Calculated properties

Task: estimate the DFT-r2SCAN result for Ni$_5$Zn$_3$Al$_2$ in P4/mmm.
Answer: volume 11.6 Å³ per atom